1. low-density non-crystalline InGaZnO₄ (mass density 5.24 g/cm³), 11 O atoms (those within 4 Å of the defect) at an O vacancy (charge 0; the missing O was bonded to 2 In and 2 Zn; nearest metals In at 2.1 Å, In at 2.1 Å, Zn at 2.5 Å, Zn at 2.6 Å and Ga at 3.7 Å): r²SCAN (remark: not checked against measurements; a learned potential made the glass; includes a lasting rearrangement of the glass) mean initial-state O 1s binding-energy shift (relative to the same atoms without the defect) -0.24 eV